Computed values

* Sr2Ca2Bi2S (strontium calcium bismuth sulfide) in I4/mmm, no. 139, p-type conduction: r2SCAN with spin–orbit coupling (remark: The undoped crystal's own electrons and holes change the coefficient by 10 μV/K or more up to 10¹⁸ per cm³ at 900 K, and the second set's often at heavier doping and lower temperature too. Those values hang on the gap, and on giving electrons and holes the same relaxation time. r2SCAN usually makes a gap too narrow) Seebeck coefficient at 900 K (doping 1e+18 per cm³) 316 μV/K, Seebeck coefficient at 900 K (doping 1e+19 per cm³) 351 μV/K, Seebeck coefficient at 900 K (doping 1e+20 per cm³) 182 μV/K, Seebeck coefficient at 900 K (doping 1e+21 per cm³) 50 μV/K